Simulation summary

We ran mBEEF on Sr4SbPBr2 [I-4m2] and found that its volume is 35.2 A^3/atom.